Computed values

MACE-MPA-0 (machine-learned potential) gives a neutral Ru-on-Si antisite in Hf2RuSi2 (P4/mbm) (30-atom cell, from the pure elements) an E$_{form}$ of 1.62 eV. HSE06 gives a neutral vacant barium site (site 2 of 2) in Ba-Pd-Au-Ag compound Ba$_6$PdAu$_2$Ag (R3, #146) (30-atom simulation cell, with respect to the elemental phases) (remark: doubtful: it includes the strain energy of another functional's geometry) an E$_{form}$ of 1.42 eV.